Calculated properties

At the rev-vdW-DF2 level, an ordered monolayer of the phosphonic acid C11H23O3P (R-PO(OH)2 → RPO3H* + H*, R = undec-10-enyl, H* on a surface anion) on bare rutile SnO2(110) (4.66 molecules per nm², 2 per cell) (remark: this kind of calculation missed its lab check; sensitive to the slab's thickness; such changes were mostly too negative; not every molecule is bonded to the surface; protons moved, so the layer isn't quite the equation's product) shows a ΔWF upon coating (vacuum-level offset, band bending not included) of -1.78 eV.
According to rev-vdW-DF2, an ordered monolayer of the sulfonic acid C6H6O3S (R-SO3H → RSO3* + ½ H2, R = phenyl) on bare Au(111) (3.43 molecules per nm², 1 per cell) (remark: this kind of calculation missed its lab check; such changes were mostly too negative; without the herringbone reconstruction) has an overlayer-induced change in work function ΔW of -1.46 eV.
At the r2SCAN+rVV10 on rev-vdW-DF2 geometries level, an ordered monolayer of the thiol C11H25NS (R-SH → RS* + H*, R = 11-aminoundecyl, H* on a surface anion) on pristine m-ZrO₂(1̄11) (2.25 molecules/nm², 1 per cell) (remark: this kind of calculation missed its lab check; such changes were mostly too negative) shows a ΔWF upon coating (vacuum-level offset, band bending not included) of -1.36 eV.
At the optB88-vdW on rev-vdW-DF2 geometries level, an ordered monolayer of the alcohol C12H26O (R-OH → RO* + H*, R = dodecyl, H* on a surface anion) on bare rutile TiO₂(110) (3.49 molecules/nm², 2 per cell) (remark: this kind of calculation missed its lab check; sensitive to the slab's thickness; such changes were mostly too negative; protons moved, so the layer isn't quite the equation's product) shows a ΔWF upon coating (vacuum-level offset, band bending not included) of -1.68 eV.